DFT results

monoclinic IBr in P2₁/c by DD-r²SCANH → computed VBM–CBM gap 2.20 eV
monoclinic Mg₂ZnCd₂S₂Te₃ in Cm by r²SCAN → static relative permittivity 9.4
trigonal Mg₆Pd₂Zn in P3̄m1 by GGA-PBEsol → average volume per atom 17.6 Å3/atom
In5As2Sb3 in R3m, +1.5% biaxial strain in the (11-20) plane, other dimensions held by GGA-PBEsol (remark: without LO-TO splitting) → ω_max(Γ) 197 cm^-1
monoclinic PtSeSO₈ in Cm by r²SCAN+D3(BJ) → computed VBM–CBM gap 2.27 eV
BeZn4S2Se3 in R3m by r²SCAN → harmonic average of the effective mass of holes over crystal directions 0.390 m0
triclinic BaSrAl₄O₈ in P1 by MS0 → average volume per atom 14.5 Å3/atom
CsLiNiF6 in P312 by PET-OMAD-S (machine-learned potential) → bulk modulus B 27 GPa
monoclinic Li₂Ga₂S₂TeSe in C2 by PET-OMAD-S+D3(BJ) (machine-learned potential) → average volume per atom 21.5 Å3/atom
cubic Fr₂BaSrF₆ in Fm3̄m, (111)-plane biaxial strain: +2%, cell clamped out of plane by PET-MAD-S 1.6 (machine-learned potential) (remark: without LO-TO splitting) → ω_max(Γ) 389 cm^-1
rocksalt CdSe, (001) in-plane biaxial strain of +1% by HSE → wavenumber of the lowest-lying optical phonon at the Brillouin zone centre (negative if imaginary) 63.78 cm^-1
monoclinic HgGa₂Se₂ in C2/m by r²SCAN → relative permittivity εr (electronic contribution, averaged over directions) 6.860, orientationally averaged refractive index in the long-wavelength limit 2.619